{"compound": "Mg2RuH4", "space_group": "Cmcm", "method": "PBE", "crystal density [g/cm^3]": 3.59, "energy relative to competing phases [meV atom⁻¹]": -32, "E_coh [eV/atom]": 3.02}
{"compound": "Tl2PbZrS4", "space_group": "C2/c", "method": "PBE", "crystal density [g/cm^3]": 6.56, "energy relative to competing phases [meV atom⁻¹]": -8, "E_coh [eV/atom]": 4.08}
{"compound": "K2NiF4-type Rb2MgF4", "method": "r2SCAN", "crystal density [g/cm^3]": 3.98, "energy relative to competing phases [meV atom⁻¹]": -18, "E_coh [eV/atom]": 4.33}
{"compound": "C15 HfV2", "space_group": "Fd-3m", "method": "r2SCAN", "crystal density [g/cm^3]": 9.34, "E_coh [eV/atom]": 5.20, "experiment": "density = 9.3 g/cm³ (Laves C15)"}
{"compound": "ScZr2Br2Cl5", "space_group": "C2", "method": "r2SCAN+rVV10", "crystal density [g/cm^3]": 3.65, "energy relative to competing phases [meV atom⁻¹]": 40, "E_coh [eV/atom]": 4.61}
{"compound": "NiInO3", "space_group": "Cmcm", "method": "r2SCAN+U", "crystal density [g/cm^3]": 6.55, "energy relative to competing phases [meV atom⁻¹]": 112, "density of states at the Fermi energy [per eV per atom]": 0.05}
{"compound": "Eu3IBrF4", "space_group": "I4mm", "method": "r2SCAN+rVV10", "crystal density [g/cm^3]": 6.53, "energy relative to competing phases [meV atom⁻¹]": 16, "E_coh [eV/atom]": 5.02}
{"compound": "LiCu2S2", "space_group": "P3m1", "method": "r2SCAN", "crystal density [g/cm^3]": 4.26, "energy relative to competing phases [meV atom⁻¹]": 33, "E_coh [eV/atom]": 3.67, "density of states at the Fermi energy [per eV per atom]": 0.45}
{"compound": "PbTa2O6", "space_group": "P63/mcm", "method": "r2SCAN", "crystal density [g/cm^3]": 8.40, "E_coh [eV/atom]": 6.71}
{"compound": "Tl7O2F3", "space_group": "Cm", "method": "r2SCAN+rVV10", "crystal density [g/cm^3]": 9.29, "energy relative to competing phases [meV atom⁻¹]": 66, "E_coh [eV/atom]": 3.29}
{"compound": "LaCoC2", "space_group": "Amm2", "method": "PBE", "crystal density [g/cm^3]": 6.71, "energy relative to competing phases [meV atom⁻¹]": 21, "E_coh [eV/atom]": 6.51, "density of states at the Fermi energy [per eV per atom]": 0.38}
{"compound": "CsTlTiO3", "space_group": "P21/m", "method": "HSEsol", "crystal density [g/cm^3]": 6.12, "energy relative to competing phases [meV atom⁻¹]": 25}
{"compound": "RbAlSi3O8", "space_group": "Cc", "method": "r2SCAN", "crystal density [g/cm^3]": 2.50, "energy relative to competing phases [meV atom⁻¹]": 27, "E_coh [eV/atom]": 6.18, "experiment": "RbAlSi3O8 (Rb-feldspar, C2/m): density = 2.93 g/cm³ (from X-ray cell)"}
{"compound": "Sc5Ga3", "space_group": "Cmmm", "method": "r2SCAN", "crystal density [g/cm^3]": 4.42, "energy relative to competing phases [meV atom⁻¹]": 111, "E_coh [eV/atom]": 4.08, "density of states at the Fermi energy [per eV per atom]": 0.80}
{"compound": "TcN", "space_group": "R3m", "method": "r2SCAN", "crystal density [g/cm^3]": 8.37, "energy relative to competing phases [meV atom⁻¹]": 75, "E_coh [eV/atom]": 5.61, "density of states at the Fermi energy [per eV per atom]": 0.52}
{"compound": "K4CrP2Br2", "space_group": "P2/m", "method": "r2SCAN+rVV10", "crystal density [g/cm^3]": 2.44, "energy relative to competing phases [meV atom⁻¹]": 79, "E_coh [eV/atom]": 3.03}